| Compound | Symmetry | Case | Method | Work function [eV] |
|---|---|---|---|---|
| Sc4AsSe4(001) surface | No. 87 | 5.4 Å film | r2SCAN | 3.61 |
| FeMn4Ti5(101) surface | No. 123 | 8.6 Å film | PBEsol | 3.65 |
| CuNiRu2(110) surface | No. 123 | 7.2 Å film | r2SCAN+rVV10 | 5.00 |
| L12 Ru3Nb(311) surface | No. 221 | 5.8 Å film | PBEsol | 4.38 |
| Mn2TaGe(110) surface | No. 225 | 4.2 Å film | HSE06 | 4.33 |
| Zn2CuAg(100) surface | No. 119 | 3.7 Å film | LDA | 4.55 |
| HfNi7As2 | I4/mmm | (100) surface, 3.7 Å film | PBEsol | 4.48 |
| Ag2SrGeSi(100) surface | No. 107 | 8.7 Å film | r2SCAN | 3.73 |